Simulation summary

Within DD-r²SCAN, La incorporated on the Zr sublattice complexed with a vacancy on the O sublattice in HfZrO4 (hafnium zirconate) (Pc, no. 7) (O position, neighbour shell 1 Hf + 2 Zr averaging 2.11 Å, spin moment 1 μB at q = +2, 0 μB at q = +1) (remark: such values missed their lab check) is found to have a vertical emission energy for radiative capture of an electron by the defect in charge state +2 of 4.11 eV.

Within DD-r²SCAN, Sr incorporated on the Hf sublattice complexed with a vacancy on the O sublattice in monoclinic hafnium(IV) oxide (P21/c, no. 14) (O site type: 3 × Hf at mean 2.08 Å, spin polarization 0 μB at q = 0 and 1 μB at q = -1) (remark: such values missed their lab check) is found to have a vertical emission energy for radiative capture of an electron by the defect in charge state 0 of 0.38 eV and an E_opt (vertical), electron photoionization to the conduction band from charge -1 of 3.16 eV.

Within HISS, Ge on Si's site next to a vacancy of C in 4H-SiC (P63mc) (on the hexagonal site of Si and the quasi-cubic site of C, net spin 0 μB at charge 0 and 1 μB at charge -1, in a metastable form at charge -1) (remark: such values missed their lab check) is found to have a vertical emission energy for radiative capture of an electron by the defect in charge state 0 of 0.05 eV, an E_opt (vertical), electron photoionization to the conduction band from charge -1 of 1.24 eV, a vertical optical emission energy, defect to valence band, charge -1 before capture of 2.44 eV and a vertical photoionisation energy for hole release from charge state 0 of 3.63 eV.

Within HSE06, C incorporated on the O sublattice complexed with H at an interstitial site in monoclinic gallium sesquioxide (O site with Ga coordination number 3 and average bond distance 1.91 Å, supercell moment 0 μB for charge +3, 1 μB for charge +2, metastable atomic arrangement for charge +3) (remark: it has rearranged away from the named sites; one charge is never the lowest (negative U); such energies were too low in their lab check) is found to have a vertical emission energy for radiative capture of an electron by the defect in charge state +3 of 0.69 eV and an E_opt (vertical), electron photoionization to the conduction band from charge +2 of 3.91 eV.

Si on Ga's site next to a vacancy of In in InGaZnO4 (P2/m) (with its cations ordered, on the In site with 6 O neighbours at a mean 2.19 Å, net spin 2 μB at charge 0 and 1 μB at charge -1) was studied in r²SCAN (remark: one charge is never the lowest (negative U); the same atoms are lower as another defect; such energies were too low in their lab check), where its vertical emission energy for radiative capture of an electron by the defect in charge state 0 equals 1.16 eV and its vertical photoionisation energy for hole release from charge state 0 equals 0.63 eV.

Within HISS, Co incorporated on the Mg sublattice in MgO (magnesium monoxide) (N↑ − N↓ equivalent to 0 μB at q = +1 and 1 μB at q = 0, higher-lying local minimum at q = 0) (remark: the spin is unsure; a lower electronic state was found; such values missed their lab check) is found to have a vertical emission energy for radiative capture of an electron by the defect in charge state +1 of 3.25 eV, an E_opt (vertical), electron photoionization to the conduction band from charge 0 of 6.73 eV, a vertical optical emission energy, defect to valence band, charge 0 before capture of 1.08 eV and a vertical photoionisation energy for hole release from charge state +1 of 4.56 eV.

Within r²SCAN, a Pt substitutional in cubic diamond (carbon) (N↑ − N↓ equivalent to 0 μB at q = 0 and 1 μB at q = -1, higher-lying local minimum at q = -1) (remark: the spin is unsure; such energies were too low in their lab check) is found to have a vertical emission energy for radiative capture of an electron by the defect in charge state 0 of 0.78 eV, an E_opt (vertical), electron photoionization to the conduction band from charge -1 of 1.06 eV, a vertical optical emission energy, defect to valence band, charge -1 before capture of 3.30 eV and a vertical photoionisation energy for hole release from charge state 0 of 3.58 eV.

Within r²SCAN, a vacancy of In next to a vacancy of O in bixbyite In2O3 (Ia-3) (on the In site with 6 O neighbours at a mean 2.19 Å, net spin 2 μB at charge +3 and 1 μB at charge +2) (remark: the same atoms are lower as another defect; one charge would lose its carrier to a band; such energies were too low in their lab check) is found to have a vertical emission energy for radiative capture of an electron by the defect in charge state +3 of 1.23 eV.

A vacancy on the Ti sublattice in anatase (titanium(IV) oxide) (net spin moment: 1 μB for charge -3, 0 μB for charge -4) was studied in HISS (remark: one charge is never the lowest (negative U); the host also self-traps holes; such values missed their lab check), where its vertical optical emission energy, defect to valence band, charge -4 before capture equals 0.13 eV and its vertical photoionisation energy for hole release from charge state -3 equals 3.67 eV.

Within DD-r²SCAN, C at an interstitial site complexed with N at an interstitial site in Si (elemental silicon) (net spin moment: 1 μB for charge 0, 0 μB for charge -1) (remark: such values missed their lab check) is found to have a vertical emission energy for radiative capture of an electron by the defect in charge state 0 of 0.21 eV, an E_opt (vertical), electron photoionization to the conduction band from charge -1 of 0.39 eV, a vertical optical emission energy, defect to valence band, charge -1 before capture of 0.76 eV and a vertical photoionisation energy for hole release from charge state 0 of 0.94 eV.

Within HISS, vanadium (V, which isn't a vacancy) on Y's site in cubic Y2O3 (Ia-3) (on the Y site with 6 O neighbours at a mean 2.28 Å, net spin 0 μB at charge +2 and 1 μB at charge +1) (remark: the host also self-traps holes; such values missed their lab check) is found to have a vertical optical emission energy, defect to valence band, charge +1 before capture of 0.60 eV and a vertical photoionisation energy for hole release from charge state +2 of 3.57 eV.

Within DD-r²SCAN, Os incorporated on the Al sublattice in AlN (aluminium nitride) (net spin moment: 1 μB for charge +2, 0 μB for charge +1) (remark: such values missed their lab check) is found to have a vertical emission energy for radiative capture of an electron by the defect in charge state +2 of 4.12 eV, an E_opt (vertical), electron photoionization to the conduction band from charge +1 of 5.51 eV, a vertical optical emission energy, defect to valence band, charge +1 before capture of 1.14 eV and a vertical photoionisation energy for hole release from charge state +2 of 2.53 eV.

Within r²SCAN, B on Si's site next to C on N's site in β-Si3N4 (P63/m) (on the N site with 3 Si neighbours at a mean 1.73 Å, net spin 0 μB at charge +2 and 1 μB at charge +1) (remark: a lower electronic state was found; one charge would lose its carrier to a band; such energies were too low in their lab check) is found to have a vertical emission energy for radiative capture of an electron by the defect in charge state +2 of 3.55 eV and a vertical photoionisation energy for hole release from charge state +2 of 1.44 eV.

Within HSE06, Ni incorporated on the Zr sublattice in monoclinic zirconium(IV) oxide (net spin moment: 1 μB for charge -1, 2 μB for charge -2) (remark: the host also self-traps holes; such energies were too low in their lab check) is found to have a vertical optical emission energy, defect to valence band, charge -2 before capture of 0.34 eV and a vertical photoionisation energy for hole release from charge state -1 of 2.67 eV.

P on Si's site next to interstitial O in α-quartz SiO2 (P3221) (net spin 1 μB at charge 0 and 0 μB at charge -1, in a metastable form at charge -1) was studied in HISS (remark: such values missed their lab check), where its vertical emission energy for radiative capture of an electron by the defect in charge state 0 equals 2.77 eV, its E_opt (vertical), electron photoionization to the conduction band from charge -1 equals 6.22 eV, its vertical optical emission energy, defect to valence band, charge -1 before capture equals 2.75 eV and its vertical photoionisation energy for hole release from charge state 0 equals 6.20 eV.

Tc incorporated on the Al sublattice in sapphire (aluminum(III) oxide) (net spin moment: 2 μB for charge +2, 3 μB for charge +1) was studied in DD-r²SCAN (remark: such values missed their lab check), where its vertical emission energy for radiative capture of an electron by the defect in charge state +2 equals 7.21 eV, its E_opt (vertical), electron photoionization to the conduction band from charge +1 equals 9.66 eV, its vertical optical emission energy, defect to valence band, charge +1 before capture equals 0.49 eV and its vertical photoionisation energy for hole release from charge state +2 equals 2.94 eV.

Ge incorporated on the Ga sublattice complexed with Mn incorporated on the Ga sublattice in GaN (gallium mononitride) (net spin moment: 4 μB for charge +1, 5 μB for charge 0) was studied in r²SCAN (remark: such energies were too low in their lab check), where its vertical emission energy for radiative capture of an electron by the defect in charge state +1 equals 0.72 eV, its E_opt (vertical), electron photoionization to the conduction band from charge 0 equals 1.91 eV, its vertical optical emission energy, defect to valence band, charge 0 before capture equals 0.45 eV and its vertical photoionisation energy for hole release from charge state +1 equals 1.65 eV.

Within DD-r²SCAN, Ni incorporated on the Ge sublattice in argutite (germanium(IV) oxide) (net spin moment: 0 μB for charge 0, 1 μB for charge -1) (remark: such values missed their lab check) is found to have a vertical emission energy for radiative capture of an electron by the defect in charge state 0 of 2.52 eV, an E_opt (vertical), electron photoionization to the conduction band from charge -1 of 4.59 eV, a vertical optical emission energy, defect to valence band, charge -1 before capture of 0.41 eV and a vertical photoionisation energy for hole release from charge state 0 of 2.48 eV.